Computed values

Formula; Case; Theory; Remark; Result
non-crystalline Ga2O3; O atom (bonded to 3 Ga at 1.86 to 2.02 Å) (the lower in coupling of 2 such), defect-free quenched configuration #6; r²SCAN with semicore states; "such values missed their lab check; a learned potential made the glass"; ¹⁷O QCC (C_Q) 5.18 MHz
amorphous In-Ga oxide (In:Ga = 2:1); O atom (bonded to 3 In at 2.08 to 2.23 Å), defect-free, quenched sample 5; r²SCAN with semicore states; "such values missed their lab check; a learned potential made the glass"; ¹⁷O QCC (C_Q) 2.00 MHz
amorphous oxide of Ga and Zn in the atomic ratio 2:1; "O atom (neighbours Ga at 1.83 Å (which has 4 O), Ga at 1.88 Å (5 O), Ga at 1.91 Å (4 O); 3.2 Å from the defect) at an O vacancy (charge 0; the missing O was bonded to 2 Ga and 1 Zn; nearest metals Ga at 1.5 Å, Ga at 1.6 Å, Zn at 3.3 Å, Ga at 3.3 Å and Ga at 3.5 Å)"; DFT (r2SCAN); "such values missed their lab check; a learned potential made the glass"; "¹⁷O QCC (C_Q) 4.54 MHz; quadrupolar asymmetry parameter ηQ 0.38"
amorphous oxide of In and Zn in the atomic ratio 1:3; "O atom (bonded to 1 In and 3 Zn; 3.19 Å from the defect) at an O vacancy (charge +2; the missing O was bonded to 1 In and 3 Zn; nearest metals Zn at 2.3 Å, Zn at 2.3 Å, Zn at 2.5 Å, In at 2.5 Å and Zn at 3.1 Å)"; DFT (r2SCAN); "such values missed their lab check; a learned potential made the glass; includes a lasting rearrangement of the glass"; "¹⁷O QCC (C_Q) -3.53 MHz; quadrupolar asymmetry parameter ηQ 0.89"
amorphous oxide of In and Ga in the atomic ratio 1:5; "O atom (of a hydroxyl; neighbours Ga at 1.86 Å (which has 5 O), In at 2.26 Å (6 O); H at 0.982 Å; 0.98 Å from the defect) at interstitial H (charge +1; as a hydroxyl; nearest metals Ga at 2.3 Å, Ga at 2.5 Å, Ga at 2.7 Å, In at 2.9 Å and In at 3.1 Å)"; LAK on r²SCAN geometries; "such values missed their lab check; a learned potential made the glass"; "¹⁷O QCC (C_Q) -5.33 MHz; quadrupolar asymmetry parameter ηQ 0.76"
non-crystalline In–Ga–Zn oxide with [In]:[Ga]:[Zn] = 1:3:2; O atom (bonded to 1 In and 2 Ga at 1.85 to 2.17 Å), defect-free quenched configuration #6; LAK on r²SCAN geometries; "such values missed their lab check; a learned potential made the glass"; ¹⁷O QCC (C_Q) 4.62 MHz
amorphous oxide of Ga and Zn in the atomic ratio 1:2; O atom (bonded to 2 Ga and 1 Zn at 1.85 to 2.04 Å), defect-free quenched configuration #4; r²SCAN with semicore states; "such values missed their lab check; a learned potential made the glass"; ¹⁷O QCC (C_Q) 4.95 MHz
amorphous In-Ga oxide (In:Ga = 3:1); "O atom (bonded to 3 In and 1 Ga; 2.74 Å from the defect) at interstitial H (charge -1; as H on metal; nearest metals In at 1.7 Å, In at 2.1 Å, In at 2.9 Å, Ga at 3.0 Å and In at 3.6 Å)"; HSE06 on r²SCAN geometries; "such values missed their lab check; a learned potential made the glass; usually not the lowest form at this charge; includes a lasting rearrangement of the glass"; ¹⁷O QCC (C_Q) 3.08 MHz
amorphous In-Ga-Zn oxide (In:Ga:Zn = 2:3:1); O atom (bonded to 1 In, 2 Ga and 1 Zn at 1.95 to 2.28 Å), defect-free, quenched sample 4; LAK on r²SCAN geometries; "such values missed their lab check; a learned potential made the glass"; ¹⁷O QCC (C_Q) -1.76 MHz
amorphous In-Ga-Zn oxide (In:Ga:Zn = 1:1:4); "O atom (bonded to 1 In, 1 Ga and 2 Zn; 2.84 Å from the defect) at interstitial H (charge +1; as a hydroxyl; nearest metals Zn at 2.4 Å, Zn at 2.4 Å, Zn at 2.4 Å, Zn at 2.6 Å and In at 2.7 Å)"; LAK on r²SCAN geometries; "such values missed their lab check; a learned potential made the glass; includes a lasting rearrangement of the glass"; ¹⁷O QCC (C_Q) 1.88 MHz
non-crystalline In–Ga–Zn oxide with [In]:[Ga]:[Zn] = 1:2:1; "O atom (bonded to 1 In, 1 Ga and 1 Zn; 3.80 Å from the defect) at an O vacancy (charge +2; the missing O was bonded to 1 In and 2 Ga; nearest metals Ga at 2.0 Å, In at 2.4 Å, Ga at 3.0 Å, Ga at 3.1 Å and Ga at 3.2 Å)"; HSE06 on r²SCAN geometries; "such values missed their lab check; a learned potential made the glass"; ¹⁷O QCC (C_Q) -4.96 MHz
non-crystalline In–Ga–Zn oxide with [In]:[Ga]:[Zn] = 3:1:2; "O atom (bonded to 3 In and 1 Zn; 3.22 Å from the defect) at an O vacancy with one H 2.1 Å away (charge -1; as H on metal; the missing O was bonded to 3 In; the metals nearest to the vacant site are In at 1.8 Å, In at 2.1 Å, In at 2.5 Å, In at 3.7 Å and In at 3.7 Å)"; LAK on r²SCAN geometries; "such values missed their lab check; a learned potential made the glass; the structure isn't a minimum in HSE06; it may ionize in a larger cell; metals trap two of the electrons, and in HSE06 such forms are almost never as stable as charge +1"; ¹⁷O QCC (C_Q) 1.80 MHz
non-crystalline In–Ga–Zn oxide with [In]:[Ga]:[Zn] = 1:4:1; "O atom (bonded to 3 Ga; 2.99 Å from the defect) at interstitial H (charge -1; as H on metal; nearest metals Ga at 1.6 Å, Zn at 2.7 Å, Ga at 3.1 Å, Ga at 3.2 Å and Zn at 3.3 Å)"; HSE06 on r²SCAN geometries; "such values missed their lab check; a learned potential made the glass; usually not the lowest form at this charge"; ¹⁷O QCC (C_Q) 5.10 MHz
amorphous Ga-Zn oxide (Ga:Zn = 1:1); "O atom (bonded to 4 Zn; 3.10 Å from the defect) at an O vacancy holding one H (charge -1; as H on metal; the missing O was bonded to 1 Ga and 3 Zn; nearest metals Ga at 1.8 Å, Zn at 2.6 Å, Zn at 2.6 Å, Zn at 2.7 Å and Ga at 2.8 Å)"; LAK on r²SCAN geometries; "such values missed their lab check; a learned potential made the glass; metals trap two of the electrons; includes a lasting rearrangement of the glass; the sign means little, as η is near 1"; ¹⁷O QCC (C_Q) 1.84 MHz
amorphous oxide of In and Zn in the atomic ratio 2:1; "O atom (bonded to 4 In; 3.10 Å from the defect) at interstitial H (charge -1; as a hydroxyl; nearest metals In at 2.4 Å, In at 2.6 Å, Zn at 2.7 Å, Zn at 2.7 Å and In at 2.8 Å)"; HSE06 on r²SCAN geometries; "such values missed their lab check; a learned potential made the glass; it may ionize in a larger cell; metals trap two of the electrons, and in HSE06 such forms are almost never as stable as charge +1; the sign means little, as η is near 1"; ¹⁷O QCC (C_Q) -2.38 MHz
amorphous In-Zn oxide (In:Zn = 1:5); "O atom (neighbours Zn at 1.96 Å (which has 4 O), Zn at 1.97 Å (4 O), Zn at 2.02 Å (4 O), In at 2.15 Å (3 O); 3.09 Å from the defect) at an O vacancy holding one H (charge -1; as H on metal; the missing O was bonded to 2 In and 2 Zn; nearest metals Zn at 1.8 Å, Zn at 2.0 Å, In at 2.3 Å, In at 2.7 Å and Zn at 3.4 Å)"; DFT (r2SCAN); "such values missed their lab check; a learned potential made the glass; it may ionize in a larger cell; metals trap two of the electrons, and in HSE06 such forms are almost never as stable as charge +1"; "¹⁷O QCC (C_Q) 0.78 MHz; quadrupolar asymmetry parameter ηQ 0.85"
underdense amorphous InGaZnO4 of density 5.24 g/cm³; "O atom (bonded to 1 In and 2 Ga; 3.86 Å from the defect) at an O vacancy with one H 2.8 Å away (charge -1; as H on metal; the missing O was bonded to 2 Ga and 2 Zn; the metals nearest to the vacant site are Ga at 1.5 Å, Ga at 1.6 Å, Zn at 2.5 Å, Zn at 2.8 Å and Ga at 3.6 Å)"; LAK on r²SCAN geometries; "such values missed their lab check; a learned potential made the glass; metals trap two of the electrons, and in HSE06 such forms are almost never as stable as charge +1"; ¹⁷O QCC (C_Q) 4.55 MHz
amorphous In-Zn oxide (In:Zn = 1:1); "O atom (bonded to 3 In and 1 Zn; to 2 In and 2 Zn without the defect; 2.01 Å from the defect) at an O vacancy with one H 4.1 Å away (charge -1; as H on metal; the missing O was bonded to 2 In and 2 Zn; the metals nearest to the vacant site are Zn at 1.6 Å, In at 1.8 Å, In at 2.5 Å, In at 3.1 Å and Zn at 3.3 Å)"; DFT (r2SCAN); "such values missed their lab check; a learned potential made the glass; metals trap two of the electrons, and in HSE06 such forms are almost never as stable as charge +1"; "¹⁷O QCC (C_Q) -0.89 MHz; quadrupolar asymmetry parameter ηQ 0.37"
amorphous oxide of In and Zn in the atomic ratio 1:2; O atom (bonded to 1 In and 3 Zn at 1.96 to 2.21 Å), defect-free quenched configuration #5; LAK on r²SCAN geometries; "such values missed their lab check; a learned potential made the glass"; ¹⁷O QCC (C_Q) -1.80 MHz
amorphous oxide of Ga and Zn in the atomic ratio 1:5; "O atom (neighbours Ga at 1.85 Å (which has 4 O), Zn at 1.94 Å (4 O), Zn at 1.99 Å (4 O); 2.36 Å from the defect) at an O vacancy (charge +2; the missing O was bonded to 1 Ga and 2 Zn; nearest metals Zn at 2.0 Å, Zn at 2.7 Å, Ga at 2.7 Å, Zn at 2.8 Å and Zn at 3.0 Å)"; DFT (r2SCAN); "such values missed their lab check; a learned potential made the glass; includes a lasting rearrangement of the glass"; "¹⁷O QCC (C_Q) 5.46 MHz; quadrupolar asymmetry parameter ηQ 0.46"
amorphous In-Ga-Zn oxide (In:Ga:Zn = 2:1:3); "O atom (bonded to 1 In, 1 Ga and 2 Zn; 3.83 Å from the defect) at an O vacancy holding one H (charge +1; as H on metal; the missing O was bonded to 2 In and 2 Zn; nearest metals Zn at 1.8 Å, In at 2.0 Å, In at 2.5 Å, Zn at 2.7 Å and In at 3.5 Å)"; DFT (r2SCAN); "such values missed their lab check; a learned potential made the glass"; "¹⁷O QCC (C_Q) -2.89 MHz; quadrupolar asymmetry parameter ηQ 0.52"
amorphous In-Ga-Zn oxide (In:Ga:Zn = 2:1:1); "O atom (bonded to 2 In and 2 Zn; 3.87 Å from the defect) at an O vacancy holding one H (charge -1; as H on metal; the missing O was bonded to 1 Ga and 2 Zn; nearest metals Zn at 1.6 Å, Ga at 1.6 Å, Zn at 2.6 Å, Zn at 2.7 Å and Zn at 3.4 Å)"; DFT (r2SCAN); "such values missed their lab check; a learned potential made the glass; it may ionize in a larger cell; metals trap two of the electrons, and in HSE06 such forms are almost never as stable as charge +1"; "¹⁷O QCC (C_Q) 2.01 MHz; quadrupolar asymmetry parameter ηQ 0.83"
amorphous In-Ga-Zn oxide (In:Ga:Zn = 5:1:3); "O atom (bonded to 2 In and 1 Zn; 3.02 Å from the defect) at an O vacancy holding two H (charge +2; as one H on metal and a hydroxyl; the missing O was bonded to 2 In, 1 Ga and 1 Zn; nearest metals In at 2.2 Å, Zn at 2.2 Å, In at 2.3 Å, Ga at 2.3 Å and In at 3.4 Å)"; HSE06 on r²SCAN geometries; "such values missed their lab check; a learned potential made the glass"; ¹⁷O QCC (C_Q) 5.23 MHz
non-crystalline In–Ga–Zn oxide with [In]:[Ga]:[Zn] = 5:1:6; "O atom (bonded to 2 In and 1 Ga; 3.75 Å from the defect) at an O vacancy with one H 3.3 Å away (charge -1; as H on metal; the missing O was bonded to 2 In and 2 Zn; the metals nearest to the vacant site are In at 1.6 Å, Zn at 1.8 Å, Zn at 2.0 Å, Zn at 2.3 Å and Zn at 3.6 Å)"; HSE06 on r²SCAN geometries; "such values missed their lab check; a learned potential made the glass; it may ionize in a larger cell; metals trap two of the electrons, and in HSE06 such forms are almost never as stable as charge +1"; ¹⁷O QCC (C_Q) -5.81 MHz